Computed values

Q: What does LDA give for CaCdC2O6 in R-3?
A: The enthalpy of mixing ΔH_mix from the R-3c end members CaCO3 and CdCO3 is -0.565 meV atom⁻¹.